With r2SCAN+rVV10, we obtain for As on S's site in free-standing monolayer 2H-MoS2 a most stable charge with Fermi level in mid gap of -1 e.